Simulation summary

Within PET-MAD-S 1.6 (machine-learned potential), neutral antisite Y on the Zn sublattice in YRhZn intermetallic (P31m) (27-atom simulation cell, with respect to the elemental phases) is found to have an E<sub>f</sub> of 0.43 eV.
Within r2SCAN+rVV10, a neutral missing Sr atom in Sr<sub>2</sub>CaZn<sub>3</sub>Sn<sub>4</sub> intermetallic (P-4m2) (30-atom simulation cell, with respect to the elemental phases) (remark: doubtful: it includes the strain energy of another functional's geometry) is found to have an E<sub>f</sub> of 3.41 eV.
Neutral antisite Te on the Sn sublattice (site 2 of 2) in tin telluride Sn<sub>3</sub>Te<sub>4</sub> (R-3m) (28-atom host supercell, Sn-rich regime) was studied in LDA (remark: doubtful: it includes the strain energy of another functional's geometry), where its E<sub>f</sub> equals 0.99 eV.
A neutral S interstitial in Hf3PtS4Te4 (P2/m) (24-atom cell, from the pure elements) was studied in r2SCAN+SOC (remark: doubtful: it includes the strain energy of another functional's geometry), where its E<sub>f</sub> equals 0.37 eV.
Within r2SCAN, a neutral Ga vacancy (next to 3 As, 1 Ga, 1 In and 1 Sb) in InGa3AsSb3 (Cm) (32-atom cell, from the pure elements) is found to have an E<sub>f</sub> of 0.14 eV.
Within HSE06, neutral antisite Cu on the Pd sublattice (12-fold site) in palladium copper arsenide Pd<sub>5</sub>CuAs (P4/mmm) (28-atom simulation cell, with respect to the elemental phases) (remark: doubtful: it includes the strain energy of another functional's geometry) is found to have an E<sub>f</sub> of 0.04 eV.
A neutral missing Zn atom (site 4 of 4) in Hg<sub>2</sub>Zn<sub>4</sub>STe<sub>5</sub> (Cm) (36-atom simulation cell, with respect to the elemental phases) was studied in PBEsol, where its E<sub>f</sub> equals 2.33 eV.
A neutral missing Pt atom in HfRhPtZn intermetallic (I-4m2) (32-atom simulation cell, with respect to the elemental phases) was studied in r2SCAN+SOC (remark: doubtful: it includes the strain energy of another functional's geometry), where its E<sub>f</sub> equals 3.06 eV.